Calculated properties

H-terminated Si(110) (apart from the reaction site), band of the antisymmetric deformation of GeH3 bonded to Ge (mixed with the antisymmetric deformation of GeH3 bonded to Si; 2 modes per cell) at the reacting site after the step Ge2H6(g) → GeH3* + GeH3* (at two bonded surface atoms (bare Si and bare Ge)), cell area 1.3 nm² | GGA-PBEsol (remark: not checked against measurements; the product may have lower forms) | infrared intensity I$_⊥$ (per cell, field perpendicular to the surface plane) 0.2 km/mol
reaction Ni(iPr-amd)2* → Ni(iPr-amd)* + iPr-amd* on Ni/Si-terminated NiSi(111) precovered with 3.9 Cl per nm², 1.54 nm² cell, iPr-amd: N,N'-diisopropylacetamidinate | optB88-vdW//rev-vdW-DF2 (remark: the same calculation in rev-vdW-DF2 missed its lab check on clean surfaces' barriers; the saddle has no imaginary mode on a rigid slab; the layer rearranges into a higher form than its reference, and a lower one may exist; the search may have missed a lower arrangement of the layer; the clean surface was searched harder than the layer; it binds differently on the clean surface; the clean surface's value is doubtful) | TS energy shift, covered minus clean surface, gas-referenced 0.84 eV
HBr/Ni(100), clean surface, non-dissociative adsorption, θ = 1.04 nm⁻² | r2SCAN+rVV10 (remark: this method missed its lab check; at best metastable, as a reacted form is lower in r2SCAN+rVV10) | E$_{ad}$ (negative values indicate attraction to the surface) -0.56 eV
solid C8H24B2N2 (SMILES CC(C)(C)[NH+]1[BH2-][NH+](C(C)(C)C)[BH2-]1), molecular crystal, space group Pbca, 4 formula units per primitive cell | rev-vdW-DF2 | ρ$_{calc}$ 0.997 g/cm3 | shortest unit-cell edge 7.265 Å | length of the second-longest crystallographic axis 9.214 Å | longest lattice parameter 16.920 Å | lowest optic mode frequency at the Brillouin-zone centre 11 cm^-1
Ca-doped polar orthorhombic Hf$_{0.25}$Zr$_{0.75}$O$_2$ (Pca2₁) with Ca on 6.25% of cation sites and charge-compensating vacancies on 3.12% of O sites, zero external stress, random alloy modelled by one Zr$_{23}$Hf$_7$Ca$_2$O$_{62}$ SQS | HSE | mean static dielectric constant at fixed strain 23.8 | low-frequency dielectric constant along [100], the long axis, at constant strain 20.6 | low-frequency dielectric constant along [010], clamped cell 24.3 | static dielectric tensor component ε$_{33}$ at fixed strain, with 3 along the polar axis c 26.4
amorphous indium-gallium oxide (1:5 In:Ga), O atom (bonded to 3 In and 1 Ga at 1.89 to 2.33 Å), quenched sample no. 7, free of defects | LAK on r2SCAN geometries (remark: such values missed their lab check; a learned potential made the glass) | ¹⁷O QCC (C_Q) -2.13 MHz
diamond-cubic Ge [Fd-3m], Al on Ge's site next to N on Ge's site, at the measured lattice, charge -1, spin 1/2, about Cs symmetry, nucleus: Ge with 3 Ge at 2.45 to 2.46 Å, with the most spin | r2SCAN on HSE06 geometries (remark: this charge is never the stable one) | integrated spin magnetization in the atom's Voronoi volume 0.400 electrons
a-Al$_2$O$_3$ on ($\bar{2}$01)-oriented β-Ga$_2$O$_3$, O atom (bonded to 3 Al at 1.77 to 1.83 Å; 4.0 Å from the defect's centre; 3.0 Å into the amorphous Al2O3 from the interface) at an O vacancy (charge +2; 2.6 Å into the amorphous Al2O3 from the interface) in a stack | HSE06 ΔSCF (remark: atoms' shifts narrowly missed their lab check; one small model of the interface; the glass has partly ordered; includes a wider rearrangement of the stack) | ΔBE (O 1s, same atom, with defect minus without) 1.60 eV
vacant O site near the boundary between non-crystalline La$_2$O$_3$ and non-crystalline HfO$_2$, d = 1.3 Å from interface 1 into a-HfO$_2$, first shell 3 Hf / 1 La | HISS (remark: one site in one model; the glass itself may hold the carrier; not converged with the cell's size; the same calculation in HSE06 missed its lab check) | (0/-2) charge transition level above the VBM of amorphous La$_2$O$_3$ 4.77 eV
the reaction SiH2Cl2* → SiHCl2* + H* on Si-terminated TaSi2(10-12) precovered with 15.7 F per nm², 1.53 nm² cell | rev-vdW-DF2 (remark: this method missed its lab check on clean surfaces' barriers; the surface itself rearranges; the layer rearranges into a lower form than its reference; it may split as it lands; the layer has a lower arrangement that the search missed; counts from the reactant's rearranged layer; the search may have missed a lower arrangement of the layer; may include a further rebuilding of the surface) | intrinsic activation energy of the surface step, from the adsorbed reactant 1.75 eV
monoclinic zirconia [P2$_1$/c, monoclinic], Cl$_{\mathrm{O}}$, on O bonded to 3 Zr at 2.09 Å on average, magnetization 0 μB per cell at charge +1 and 1 μB per cell at charge 0 | HSE (remark: from an extrapolated curve; such values missed their lab check) | relaxation energy in charge state 0, from the equilibrium geometry of charge state +1 0.71 eV | Huang–Rhys factor S for relaxation in charge state 0 from the geometry of charge state +1 15
amorphous Ga-Zn oxide (Ga:Zn = 5:1), Zn atom (bonded to 3 O; 3.90 Å from the defect) at an O vacancy (charge 0; the missing O was bonded to 3 Ga; nearest metals Ga at 1.4 Å, Ga at 1.6 Å, Ga at 2.6 Å, Ga at 3.3 Å and Ga at 3.3 Å) | HSE06 on r2SCAN geometries (remark: such values missed their lab check; a learned potential made the glass; includes a lasting rearrangement of the glass) | ⁶⁷Zn C_Q 42.5 MHz
reaction Ti(CH3)2Cp2(g) + 2 SiH3CH3(g) → TiSi2(s) + 14/3 CH3CCH(g) + 14/3 H2(g) | ωB97M(2) with measured sublimation enthalpies and rev-vdW-DF2's formation energy of the solid (remark: the same calculation in ωB97M-V missed its lab check) | change in enthalpy on reaction, ΔH, at 298 K 7.70 eV
SiO2 on Si(001) (model 3), O atom (bonded to 2 Si at 1.60 Å with an angle of 156°; 2.9 Å from the defect's centre; 4.6 Å into the amorphous SiO2 from the other interface) at an O dangling bond (backed by one Si) with F in place of the O (charge 0; 5.4 Å into the amorphous SiO2 from the interface) in a stack | HSE (remark: one small model of the interface) | ground-state IAO charge of O -0.92 e
CoAl (cobalt aluminide) [Pm$\bar{3}$m, cubic], strained along the (110) plane normal, no lateral cell relaxation | r²SCAN (remark: run without spin, though a magnetic state lies lower at the highest stress; past the first instability in r2SCAN) | volume change at 15% tensile strain 15.0 % | volume change at 18% tensile strain 18.0 % | volume change at 21% tensile strain 21.0 % | volume change at 24% tensile strain 24.0 % | volume change at 27% tensile strain 27.0 % | volume change at 30% tensile strain 30.0 %
clean Ru(0001) surface, band of the skeletal bend at C bonded to O, two Ru and W (mixed with the skeletal bend at C bonded to O and W; skeletal bend at W bonded to five C and four Ru; the highest in wavenumber of 3 such; one mode per cell) at the reacting site after the step W(CO)6 → W(CO)5* + CO*, cell area 1.0 nm² | GGA-PBEsol (remark: such values missed their lab check in r2SCAN+rVV10; the product may have lower forms) | harm. freq. 517 cm^-1
InAs (indium arsenide), Gd$_{\mathrm{In}}$, charge q = 0, n$_{def}$ = 1×10²⁰ cm⁻³ | r2SCAN + T-matrix and Boltzmann transport (remark: this method missed its lab check; the host's gap nearly or wholly closes in this functional) | lattice thermal conductivity κ$_L$ at room temperature for a boundary mean free path of 20 nm 2.71 W/m-K | lattice thermal conductivity κ$_L$ at room temperature for a boundary mean free path of 100 nm 5.04 W/m-K | lattice thermal conductivity κ$_L$ at room temperature for a boundary mean free path of 1000 nm 8.41 W/m-K
Ti(CH2)(CH3)Cp2 adsorbed on Si/Ti-terminated Ti5Si3(0001) | rev-vdW-DF2 (remark: a bond is so stretched that an adsorbate may be little more than its pieces; the program warned about an electronic state; an adsorbate's ring lies on the surface, and has nearly left its metal) | nearest-neighbour Ti_ads–Si_surf distance 2.56 Å | shortest bond from adsorbate Ti to surface Ti 2.79 Å | nearest-neighbour C_ads–Si_surf distance 1.94 Å | nearest-neighbour C_ads–Ti_surf distance 2.06 Å | nearest-neighbour H_ads–Ti_surf distance 2.05 Å | maximum Ti-C bond length within the adsorbate 2.65 Å
cubic aluminum phosphide, K$_{\mathrm{i}}$ | HSE (remark: a lower state may be missing; this method missed its lab check) | upper limit of the stable charge-state range 1 e | lowest value of q among the stable charge states 0.00 e
amorphous indium-zinc oxide (5:1 In:Zn), hydroxyl's O at an O vacancy holding two H (charge +2) | r2SCAN ΔSCF (remark: a learned potential made the glass; some sites include a lasting rearrangement of the glass) | O 1s binding energy shift scatter (1σ, 7 sites) 0.28 eV
SiO$_2$(101) (α-cristobalite, 4.9 single silanols/nm²), band of the O-H stretch of weakly hydrogen-bonded OH bonded to Si (the higher in wavenumber of 2 such; 2 modes per cell) at the reacting site before the step O-H* + SiMe2(NMe2)2 → O-SiMe2(NMe2)* + HNMe2, cell area 1.6 nm² | rev-vdW-DF2 (remark: such values missed their lab check in r2SCAN+rVV10) | ω$_{harm}$ (intensity-weighted mean) 3622 cm^-1
alpha-quartz germanium dioxide [P3$_1$21, trigonal], Va$_{\mathrm{O}}$-Al$_{\mathrm{Ge}}$ complex, charge-state-specific ground-state geometry | HSE (remark: the supercell may bias an open shell's anisotropy; not checked against measurements) | algebraically smallest eigenvalue of P$_{ij}$, the elastic dipole tensor, in the 0 charge state (positive if the crystal expands) -2.5 eV | intermediate eigenvalue of the elastic dipole tensor in charge state 0 (positive for lattice expansion) -0.3 eV | elastic dipole tensor, max. principal value (q = 0, > 0 for expansion) 4.6 eV
clean Rh(111) surface, band of the antisymmetric Rh-Si stretch of SiH bonded to Cl and two Rh (one mode per cell) at the reacting site before the step SiH2Cl* → SiH2* + Cl* (earlier: SiH2Cl2 dissociates at its bond to Cl), cell area 1.0 nm² | r2SCAN+rVV10 (remark: such values missed their lab check in r2SCAN+rVV10) | harm. freq. 330 cm^-1 | ω$_{harm}$ (D in place of H) 316 cm^-1
intermediate of the gas-phase silylation Mo(N(CH3)2)4 + SiH2Cl2 → Mo(N(CH3)2)3(SiHCl2) + HN(CH3)2, multiplicity = 1, with the newly formed H-N bond, the pre-existing Mo-N bond and no other reacting bond | ωB97M-V//ωB97X-D3(BJ) (remark: not checked against measurements) | enthalpy at 298 K with respect to the infinitely separated reactants 64.7 kJ/mol